Calculated properties

Within HSE12s, a V_Mo⁰ center (site 1 of 7) in orthorhombic Mo13Ti3 (space group Amm2) (32-site supercell) is found to have a density of states within about 0.4 eV of the Fermi level of 0.629 states/eV per atom.
Within GGA-PBEsol, a Cd_Zn center in tetragonal AlZn (space group P4/mmm) (1/16 substitution) is found to have a density of states within about 0.4 eV of the Fermi level of 0.327 states/eV per atom.
The (101) face of tetragonal Zn3Ni2Rh (space group P4/mmm) (slab thickness = 8.3 Å) was studied in GGA-PBEsol, where its calculated band gap equals 0.00 eV.
A V_Zr⁰ center (site 2 of 3) in rhombohedral Zr5C3N2 (space group R-3m) (40-site supercell) was studied in GGA-PBEsol, where its density of states within about 0.4 eV of the Fermi level equals 0.182 states/eV per atom.
A Ge_Si⁰ center (site 1 of 3) in monoclinic ordered Sn0.4375Ge0.375Si0.1875 (space group Pm) (32 atoms per supercell, pure elements as reference) was studied in GGA-PBEsol, where its defect formation energy equals -0.11 eV.
Within rSCAN, orthorhombic ordered In0.5Al0.5P0.25As0.75 (space group Cmm2) is found to have a mean electron mass of 0.11 m_e.
The (10-10) face of hexagonal Al3NiTi2 (space group P63/mmc) (slab thickness = 4.4 Å) was studied in r2SCAN+SOC (remark: doubtful), where its work function equals 4.20 eV.
Within GGA-PBEsol, an As_Se center in hexagonal yttrium fluoroselenide (space group P-6m2) (As doping level: 5.56%) is found to have a net spin moment of the cell of 1 μB and a largest spin moment on one atom of 0.409 μB.
A Zn_Ga center (site 1 of 4) in trigonal Ga2InPSb2 (space group P3m1) (1/12 substitution) was studied in r2SCAN meta-GGA, where its calculated gap between filled and empty levels equals 0.000 eV.
Within HSE06 hybrid DFT, the (001) surface of Ca8Mg2Rh (space group C2/m) (20.1 Å film) is found to have a calculated band gap of 0.00 eV.
trigonal ordered PdSe0.25S1.75 (space group P3m1) was studied in rev-vdW-DF2 (remark: doubtful: it includes the strain energy of another functional's geometry), where its energy of mixing from PdSe2 and PdS2 in the P-3m1 structure equals 2.399 meV/atom.
Within r2SCAN meta-GGA, tetragonal SnInAu2Cd2 (space group P-4m2) (remark: doubtful) is found to have an energy of mixing from CdAuSn and CdAuIn in the F-43m structure of 2.347 meV/atom.